First-principles data

tetragonal TmZnSn₂ (P4/nmm, #129) was studied in HSE12s, where its calculated E_g equals 0.00 eV.

Within r²SCAN+rVV10, Cl incorporated on the I sublattice (ClI) (site 2 of 5) in trigonal CdI₂ (P3̄m1, #164) (1 out of 30) (remark: doubtful: it includes the strain energy of another functional's geometry) is found to have a ΔE_sub of -0.54 eV.

A (110) film of Fe₂PtAu (thickness of about 8 Å, with substitution of the outermost Au by Li) was studied in r²SCAN, where its density of electronic states g(E) within roughly 0.2 eV on either side of the Fermi level equals 0.595 states/eV per atom, its spin polarisation in the vicinity of the Fermi level equals -58.72 % and its maximum site-projected spin moment equals 3.270 μ_B.

Within GGA-PBEsol, hexagonal La₂Pd₃Zn₆ (101̄0) (P6̄2m, #189) (19.8 Å thin film) is found to have a vacuum work function of 3.66 eV.